Formula; Symmetry; Functional; Result
monoclinic RbFeNbTe3; P21/m; r²SCAN+rVV10; N(EF) including spin-orbit coupling 0.07 per eV per atom
Ca6IrAg5; Cmmm; r²SCAN; N(EF) including spin-orbit coupling 0.62 per eV per atom
orthorhombic Hf6Zr3N; Cmc21; r²SCAN; "N(EF) including spin-orbit coupling 0.64 per eV per atom; cohesive energy with SOC 6.19 eV per atom"
cubic ScPdAuGa; F-43m; r²SCAN; N(EF) including spin-orbit coupling 0.44 per eV per atom